Simulation summary

Calculations on Cs2PbCl4Br2 (I4/mmm) (on the lattice of Cs2GeCl4Br2) with r²SCAN (remark: without LO-TO splitting) yield a highest zone-center phonon of 251 cm-1.
With optB88-vdW, we obtain for La₃FeSb (P4mm) a density of states within about 0.2 eV of the Fermi level of 0.842 states/eV per atom.
Calculations on Sb2STeSe (P2/m) with r²SCAN+rVV10 yield a formation energy of -0.25 eV/atom.
Calculations on ordered In₀.₅Ga₀.₅Te (P3m1) with LDA (remark: doubtful: the gap is so narrow that the bands may be crossed or inverted) yield a theoretical smallest direct gap of 0.087 eV.
With PET-OMat-S (machine-learned potential), we obtain for Zr₄PtAu (P4/mmm) a volume of 20.7 Å³/atom.
Calculations on K2SCl6 (Fm-3m) with HSE06 yield a lattice constant a of 9.857 Å, a density of 2.240 g/cm³ and a mean distance to the nearest neighbour of 2.563 Å.
With r²SCAN, we obtain for MgZn4Te5 (R-3m) a density of states within about 0.2 eV of the Fermi level of 0.343 states/eV per atom.
Calculations on CaZrHf₂O₇ (C2) (biaxially strained by -1% in the (001) plane) with r²SCAN yield a volume of 15.2 Å³/atom.